{"formula": "TiCoSi", "sg": "P31m", "case": "Rh_Ti defect, 1 in 9", "xc": "PBEsol", "average DOS within approximately ±0.4 eV of the Fermi level [states/eV per atom]": 0.715}